Computed values

r2SCAN+rVV10 predicts that Rb2SiBrF5 [Pnma] has an energy of formation of -3.08 eV/atom. r²SCAN predicts that Ti₂ZnB₂ (titanium zinc boride) [Cmmm, #65] has a net moment of 0.00 μB/atom. r2SCAN+rVV10 predicts that Li2IBr [I-42d] has a density of 3.24 g/cm³, an energy above competing phases of 15 meV/atom and a cohesive energy of 3.07 eV/atom. constrained RPA (on r2SCAN's bands without spin) gives Cs₂VBr₆ (cesium vanadium bromide) [I4/mmm, #139] (bands: r2scan) a repulsion U in the frontier d bands by constrained RPA of 3.3 eV, a Hund's coupling J in the frontier d bands by constrained RPA of 0.40 eV, a ratio U/W of the frontier d bands by constrained RPA of 10.24 and a ratio of the cost of moving an electron between two ions to its orbitals' spread by hopping of 7.63. r²SCAN predicts that CsCoScTe₃ (cesium cobalt scandium telluride) [Cmcm, #63] has an energy of formation of -1.02 eV/atom. r2SCAN+U predicts that Li6Ni5Al8O20 [Cm] has a largest atomic moment of 1.63 μB, a magnetisation of 0.00 T and a lead of parallel spins over the best other order of -142 meV per magnetic atom. r2SCAN+rVV10 predicts that RbSnBr3 [Cmcm] has a volume of 34.4 Å³/atom. r2SCAN+U gives Fe₂NiSbO₆ [P1, #1] a volume of 10.7 Å³/atom. r²SCAN predicts that Ni4N [Pm-3m] has a density of 8.16 g/cm³ and a states at Fermi level of 1.30 per eV per atom. r2SCAN+rVV10 predicts that Cs₃(OH)₃·2H₂O [Imm2, #44] has a net moment of 0.00 μB/atom. r²SCAN gives LuBeGe (lutetium beryllium germanide) [P6₃/mmc, #194] a volume of 16.8 Å³/atom. GGA-PBE gives RbNbTe2 [P63/mmc] a net moment of 0.00 μB/atom. r²SCAN predicts that CsCuO₂ (cesium copper oxide) [Cmcm, #63] has an energy of formation of -1.14 eV/atom. r²SCAN predicts that Rb₇Pd₄O₈ (rubidium palladium oxide) [C2/m, #12] has a volume of 19.3 Å³/atom. r2SCANh gives LiCaN [F-43m] a calculated least direct gap of 3.53 eV and a density of 2.43 g/cm³. r2SCAN+U predicts that MgMnFeF₆ (magnesium manganese iron fluoride) [P4₂nm, #102] has a density of 3.81 g/cm³ and an energy above competing phases of 7 meV/atom. PBE+U predicts that Co2Mn3F10 [C2/m] has a density of 3.82 g/cm³. r²SCAN gives TlCuF₃ (thallium copper fluoride) [P4/mmm, #123] a largest atomic moment of 0.87 μB, a magnetisation of 0.17 T and a lead of parallel spins over the best other order of 4 meV per magnetic atom. GGA-PBE predicts that kermesite (antimony oxysulfide) has an energy of formation of -0.60 eV/atom. HSE gives Sr₃Er₂O₆ (strontium erbium oxide) [R-3c, #167] (remark: 4f levels left out) a calculated band gap of 5.14 eV. r2SCAN+rVV10 predicts that Li₃In₂I₅ (lithium indium iodide) [C2/m, #12] has a volume of 33.0 Å³/atom. r²SCAN gives LaPtZn₂ intermetallic [Cmcm, #63] (no spin) a bulk modulus of 80 GPa. As measured, NaCoF3 (Pnma) has a Curie-Weiss temperature of -207 K. r2SCAN+U fit to orders predicts that NaCoF3 [Pnma] has a magnon bandwidth by the fit to orders of 20 meV, a Curie-Weiss temperature by the fit to orders of -119 K, a magnon speed by the fit to orders of 7.4 km/s and a mean-field Néel temperature by the fit to orders of 116 K. GGA-PBE gives CrMnGaC (chromium manganese gallium carbide) [P6₃mc, #186] a net moment of 0.50 μB/atom.